Calculated properties

Crystal & Space group & Theory & N(E) within ~0.4 eV of E$_{F}$ [states/eV per atom] \\
\hline
GeSi$_{3}$C$_{3}$Sn & P3m1 & r2SCAN & 0.126 \\